{"compound": "a-Al2O3 (7.2 OH/nm²)", "system": "reaction O-H* + SiH3(nBu) → O-SiH2(nBu)* + H2 (SiH3(nBu) = butylsilane), 10 Pa gas pressure, 1.11 nm² cell", "method": "transition-state theory on ωB97M-V//r²SCAN+rVV10", "remark": "r2SCAN+rVV10 missed its lab check on sticking probabilities; a higher saddle may lie on the way; includes a surface proton's move; one patch of a glass that a learned potential made; the slab has a lower form", "log10 of the net rate per site in s⁻¹ at 150 °C, ignoring competing reactions": -4.9, "log10 of the net rate per site in s⁻¹ at 250 °C, ignoring competing reactions": -4.4, "log10 of the net rate per site in s⁻¹ at 350 °C, ignoring competing reactions": -4.1, "log10 of the net rate per site in s⁻¹ at 450 °C, ignoring competing reactions": -3.8}
{"compound": "amorphous Ta2O5 with 4.7 OH per nm²", "system": "reaction HfCp(OMe)3 → Hf(C5H5)(OMe)2* + OMe* (HfCp(OMe)3 = (cyclopentadienyl)trimethoxohafnium), 1.27 nm² cell, gas at 10 Pa", "method": "transition-state theory on ωB97M-V//r²SCAN+rVV10", "remark": "r2SCAN+rVV10 missed its lab check on sticking probabilities; crowded by its periodic images; includes a rearrangement of the surface; one patch of a glass that a learned potential made; the product can fall back, so it assumes a further step that takes 1 s; the saddle may be that of another motion; the slab has a lower form; with estimated vibrations", "log10 of the net rate per site in s⁻¹ at 150 °C, ignoring competing reactions": 0.0, "log10 of the net rate per site in s⁻¹ at 250 °C, ignoring competing reactions": 0.2, "log10 of the net rate per site in s⁻¹ at 350 °C, ignoring competing reactions": -1.1, "log10 of the net rate per site in s⁻¹ at 450 °C, ignoring competing reactions": -3.7}
{"compound": "amorphous HfO2 with 6.7 OH per nm²", "system": "reaction [C4H10O3Si]H* + HfCp(NMe2)3 → [C4H10O3Si]Hf(C5H5)(NMe2)2* + HNMe2 (HfCp(NMe2)3 = (cyclopentadienyl)tris(dimethylamido)hafnium) at a full inhibitor layer of butyltrihydroxysilane (bound by Si(nBu)(OH)3 + OH* → SiC4H11O3* + H2O; 4.2 per nm²), less one molecule per cell,, 1.19 nm² cell, gas at 10 Pa", "method": "transition-state theory on optB88-vdW//r²SCAN+rVV10", "remark": "not checked against measurements; an unconfirmed saddle; one patch of a glass that a learned potential made; the reference layer relaxed to a lower form; the separated products may be too high; with estimated vibrations", "log10 of the net rate per site in s⁻¹ at 150 °C, ignoring competing reactions": 4.1, "log10 of the net rate per site in s⁻¹ at 250 °C, ignoring competing reactions": 4.0, "log10 of the net rate per site in s⁻¹ at 350 °C, ignoring competing reactions": 3.3}
{"compound": "F/NH-terminated amorphous Si3N4 (4.3 F nm⁻², 4.3 NH nm⁻²)", "system": "reaction N-H* + HfCl4 → N-HfCl3* + HCl, 10 Pa gas pressure, 1.16 nm² cell", "method": "transition-state theory on optB88-vdW//r²SCAN+rVV10", "remark": "r2SCAN+rVV10 missed its lab check on sticking probabilities; its edge-sharing tetrahedra may be unusually reactive; one patch of a glass that a learned potential made; the slab has a lower form; with estimated vibrations", "log10 of the net rate per site in s⁻¹ at 150 °C, ignoring competing reactions": -1.3, "log10 of the net rate per site in s⁻¹ at 250 °C, ignoring competing reactions": -1.0, "log10 of the net rate per site in s⁻¹ at 350 °C, ignoring competing reactions": -0.8, "log10 of the net rate per site in s⁻¹ at 450 °C, ignoring competing reactions": -0.6}
{"compound": "a-SiO2 (4.1 OH/nm²)", "system": "reaction O-[C4H12NSi]* + AlMe2(OiPr) → O-AlMe(OiPr)* + [C4H12NSi]Me (AlMe2(OiPr) = isopropoxodimethylaluminium) at a full inhibitor layer of bis(dimethylamino)dimethylsilane (bound by SiMe2(NMe2)2 + H* → SiC4H12N* + C2H7N; 2.1 per nm²), 10 Pa gas pressure, 1.45 nm² cell", "method": "transition-state theory on HSE06-D3(BJ)//r²SCAN+rVV10", "remark": "not checked against measurements; one patch of a glass that a learned potential made; the slab has a lower form; with estimated vibrations", "log10 of the net rate per site in s⁻¹ at 150 °C, ignoring competing reactions": -13.1, "log10 of the net rate per site in s⁻¹ at 250 °C, ignoring competing reactions": -11.3, "log10 of the net rate per site in s⁻¹ at 350 °C, ignoring competing reactions": -10.0}
{"compound": "pristine C54-TiSi2(001)", "system": "reaction [C6H5N]H* + Hf(NMe2)4 → [C6H5N]Hf(NMe2)3* + HNMe2 (Hf(NMe2)4 = tetrakis(dimethylamido)hafnium) at a full inhibitor layer of aniline (bound by aniline → C6H6N* + H*; 4.5 per nm²), less one molecule per cell,, 10 Pa gas pressure, 1.57 nm² cell", "method": "transition-state theory on optB88-vdW//r²SCAN+rVV10", "remark": "not checked against measurements; other bonds change too; the slab has a lower form; with estimated vibrations", "log10 of the net rate per site in s⁻¹ at 150 °C, ignoring competing reactions": -16.5, "log10 of the net rate per site in s⁻¹ at 250 °C, ignoring competing reactions": -14.8, "log10 of the net rate per site in s⁻¹ at 350 °C, ignoring competing reactions": -13.5}
{"compound": "bare TiN(100)", "system": "reaction InCp → C5H4In* + H* (by C-H scission, with the H going to the surface's N; InCp = (cyclopentadienyl)indium), 1.16 nm² cell, gas at 10 Pa", "method": "transition-state theory on rev-vdW-DF2//r²SCAN+rVV10", "remark": "this method missed its lab check on sticking probabilities; its electronic state is in doubt; the product can fall back, so it assumes a further step that takes 1 s; with estimated vibrations", "log10 of the net rate per site in s⁻¹ at 150 °C, ignoring competing reactions": -18.1, "log10 of the net rate per site in s⁻¹ at 250 °C, ignoring competing reactions": -16.9, "log10 of the net rate per site in s⁻¹ at 350 °C, ignoring competing reactions": -16.2, "log10 of the net rate per site in s⁻¹ at 450 °C, ignoring competing reactions": -15.6}
{"compound": "pristine Mo(110)", "system": "reaction MoOCl4 → MoCl4* + O* at a full inhibitor layer of aniline (bound by aniline → C6H6N* + ½ H2; 2.6 per nm²), 10 Pa gas pressure, 1.54 nm² cell", "method": "transition-state theory on rev-vdW-DF2//r²SCAN+rVV10", "remark": "not checked against measurements; each molecule is taken to wait as the bound ion; from a constrained structure, not a true saddle; the adsorbed precursor is ionized, so this holds only at about one per cell; the product can fall back, so it assumes a further step that takes 1 s; with estimated vibrations", "log10 of the net rate per site in s⁻¹ at 250 °C, ignoring competing reactions": -4.9, "log10 of the net rate per site in s⁻¹ at 400 °C, ignoring competing reactions": -3.9, "log10 of the net rate per site in s⁻¹ at 550 °C, ignoring competing reactions": -3.6}
{"compound": "amorphous Si2N2O substrate exposing 1.7 NH2, 3.4 OH and 3.4 NH sites per square nanometer", "system": "reaction N-H* + Hf(NEtMe)4 → N-Hf(NEtMe)3* + HNEtMe (Hf(NEtMe)4 = tetrakis(ethylmethylamido)hafnium), 10 Pa gas pressure, 1.18 nm² cell", "method": "transition-state theory on optB88-vdW//r²SCAN+rVV10", "remark": "r2SCAN+rVV10 missed its lab check on sticking probabilities; crowded by its periodic images; its edge-sharing tetrahedra may be unusually reactive; one patch of a glass that a learned potential made; the slab has a lower form; with estimated vibrations", "log10 of the net rate per site in s⁻¹ at 150 °C, ignoring competing reactions": 3.2, "log10 of the net rate per site in s⁻¹ at 250 °C, ignoring competing reactions": 0.8, "log10 of the net rate per site in s⁻¹ at 350 °C, ignoring competing reactions": -0.9, "log10 of the net rate per site in s⁻¹ at 450 °C, ignoring competing reactions": -2.1}
{"compound": "pristine Ru(0001)", "system": "reaction Si(nBu)(OH)3 → Si(nBu)(OH)2* + OH* (Si(nBu)(OH)3 = butyltrihydroxysilane), 10 Pa gas pressure, 1.01 nm² cell", "method": "transition-state theory on rev-vdW-DF2//r²SCAN+rVV10", "remark": "this method missed its lab check on sticking probabilities; the product can fall back, so it assumes a further step that takes 1 s", "log10 of the net rate per site in s⁻¹ at 150 °C, ignoring competing reactions": 2.0, "log10 of the net rate per site in s⁻¹ at 250 °C, ignoring competing reactions": -1.1, "log10 of the net rate per site in s⁻¹ at 350 °C, ignoring competing reactions": -3.5, "log10 of the net rate per site in s⁻¹ at 450 °C, ignoring competing reactions": -5.3}
{"compound": "pristine W(110)", "system": "reaction HfCp(NMe2)3 → C11H22HfN3* + H* (by C-H scission; HfCp(NMe2)3 = (cyclopentadienyl)tris(dimethylamido)hafnium) at a full inhibitor layer of 1,2,4-triazole (bound by triazole → C2H3N3*; 2.7 per nm²), less one molecule per cell,, 10 Pa gas pressure, 1.48 nm² cell", "method": "transition-state theory on optB88-vdW//r²SCAN+rVV10", "remark": "not checked against measurements; with estimated vibrations", "log10 of the net rate per site in s⁻¹ at 150 °C, ignoring competing reactions": 4.1, "log10 of the net rate per site in s⁻¹ at 250 °C, ignoring competing reactions": 4.1, "log10 of the net rate per site in s⁻¹ at 350 °C, ignoring competing reactions": 4.0}
{"compound": "pristine Co(0001)", "system": "reaction MoOCl4 → MoOCl3* + Cl*, 10 Pa gas pressure, 0.84 nm² cell", "method": "transition-state theory on r²SCAN+rVV10", "remark": "this method missed its lab check on sticking probabilities; a lower path may exist; its electronic state is in doubt; the adsorbed molecule has a nearly broken bond; the product can fall back, so it assumes a further step that takes 1 s; with estimated vibrations", "log10 of the net rate per site in s⁻¹ at 150 °C, ignoring competing reactions": 4.1, "log10 of the net rate per site in s⁻¹ at 250 °C, ignoring competing reactions": 3.7, "log10 of the net rate per site in s⁻¹ at 350 °C, ignoring competing reactions": 3.1, "log10 of the net rate per site in s⁻¹ at 450 °C, ignoring competing reactions": 2.6}